Simulation summary

r²SCAN molecular dynamics run on GaAs (110) (bare starting surface, added chlorine coverage 1.5 nm⁻²), recoil ejection of GaCl from the surface, 5.022 eV of recoil energy imparted along the outward normal to the entire GaCl moiety, attached via 3 Ga–As bonds with its Ga lying 1.79 Å beneath the topmost atom, 1.35 nm² simulation cell, 0 K, single run finished: spin magnetic moment within the atom-centered spheres of the GaCl at 292.51 fs into the trajectory = 0.01 Bohr magnetons